First-principles data

MS0 gives SrCa3Zr4O12 (Pm) a m<sub>e</sub>* of 0.82 m_0.
rev-vdW-DF2 predicts that Al1 Cl5 H2 (P1, triclinic) has a m<sub>e</sub>* of 0.49 m_0.
DFT-r2SCAN predicts that Mg8 S8 Se1 Te1 Zn2 (Cm, monoclinic) has a m<sub>e</sub>* of 0.24 m_0.
N12 predicts that a sheet of SbTeBr (P3m1) (1 layer) has a m<sub>e</sub>* of 0.16 m_0.
DFT-r2SCAN predicts that Bi2 O5 Sn1 (Cmc2<sub>1</sub>, orthorhombic) has a m<sub>e</sub>* of 0.58 m_0.
GLLB-SC predicts that SrPb2Se3 (Immm) (remark: doubtful) has a m<sub>e</sub>* of 0.24 m_0.
DFT-PBEsol predicts that H6 Li1 Na1 O12 Si4 (Cc, monoclinic) has a m<sub>e</sub>* of 0.51 m_0.
rev-vdW-DF2 predicts that a nanosheet of Ga3 In3 Se4 Te2 (Cm, monoclinic) (thickness of 2 layers) has a m<sub>e</sub>* of 0.13 m_0.